First-principles data

compound; system; method; remark; energy of the reaction-path starting point relative to the neutral site and H2S at infinite separation [eV]; transition-state energy, E_TS, with the bare neutral site and H2S in the gas phase as the energy zero [eV]; final-state energy relative to the isolated neutral site and gas-phase H2S [eV]
regular near-interface Si-Si bond in a nitrided-SiO2/Si(001) stack; 1.2 Å into the Si from interface 1, total charge 0, reaction: Si-Si + H2S → Si-SH + H-Si; HISS; "one path at one site in one model; not checked against measurements"; 0.11; 2.27; 1.12